SrMg₂Bi₂ (space group P3̄m1, No. 164) by DFT (r2SCAN) -> E_form -0.76 eV atom⁻¹
Lu₂Ir₅B₄ (space group Fmmm, No. 69) by DFT (r2SCAN) -> E_form -0.79 eV atom⁻¹
Ga₁₁Si₃₆C₃₆SbN₁₂ (space group Cm, No. 8) by DFT (r2SCAN) -> E_form -0.34 eV atom⁻¹
Ti₂CrRh (space group P4/mmm, No. 123) by DFT (r2SCAN) -> E_form -0.47 eV atom⁻¹
NbRe (space group Cmmm, No. 65) by DFT-PBEsol -> E_form -0.15 eV atom⁻¹
BaMg₂Ge₂ (space group I4/mmm, No. 139) by DFT (r2SCAN) -> E_form -0.56 eV atom⁻¹
CuMg₃O₄ (space group I4/mmm, No. 139) by DFT (r2SCAN) -> E_form -2.40 eV atom⁻¹
Li6TeO6 (space group R-3) by hybrid DFT (HSE06) -> E_form -1.79 eV atom⁻¹